Compound; System; Theory; Remark; Result
bare copper(111); inhibitor layer of benzotriazole (bound by benzotriazole → C6H4N3* + ½ H2), surface cell area 1.48 nm²; RPBE//r2SCAN+rVV10; r2SCAN+rVV10 missed its lab check on layers' densities and losses; "reaction energy per newly adsorbed molecule as the surface density rises from 4 to 4.7 molecules/nm² 2.11 eV; reaction energy per newly adsorbed molecule as the surface density rises from 4.7 to 5.4 molecules/nm² 4.09 eV"
amorphous SiO2 film surface with an areal OH density of 4.1/nm²; inhibitor layer of 1,3-diisopropylimidazol-2-ylidene (bound by IiPr + H* → C9H17N2*), surface cell area 1.45 nm²; r2SCAN+rVV10; "this method missed its lab check on layers' densities and losses; one more molecule would fit; one patch of a glass that a learned potential made; the slab has a lower form"; "reaction energy per newly adsorbed molecule as the surface density rises from 0 to 0.7 molecules/nm² -2.48 eV; reaction energy per newly adsorbed molecule as the surface density rises from 0.7 to 1.4 molecules/nm² -1.76 eV"
bare tungsten(110); inhibitor layer of butyl(dimethylamino)dimethylsilane (bound by SiMe2(nBu)(NMe2) → SiC8H20N* + ½ H2), surface cell area 1.48 nm²; optB88-vdW//r2SCAN+rVV10; r2SCAN+rVV10 missed its lab check on layers' densities and losses; "reaction energy per newly adsorbed molecule as the surface density rises from 0 to 0.7 molecules/nm² -1.64 eV; reaction energy per newly adsorbed molecule as the surface density rises from 0.7 to 1.3 molecules/nm² -1.68 eV; reaction energy per newly adsorbed molecule as the surface density rises from 1.3 to 2 molecules/nm² -0.70 eV; reaction energy per newly adsorbed molecule as the surface density rises from 2 to 2.7 molecules/nm² -0.22 eV"
amorphous HfO2 film surface with an areal OH density of 6.7/nm²; inhibitor layer of diethyl sulfide (bound by Et2S → Et2S*), surface cell area 1.19 nm²; r2SCAN+rVV10; "this method missed its lab check on layers' densities and losses; one patch of a glass that a learned potential made; this layer may not form"; "reaction energy per newly adsorbed molecule as the surface density rises from 0 to 0.8 molecules/nm² -1.21 eV; reaction energy per newly adsorbed molecule as the surface density rises from 0.8 to 1.7 molecules/nm² -0.69 eV; reaction energy per newly adsorbed molecule as the surface density rises from 1.7 to 2.5 molecules/nm² -0.81 eV"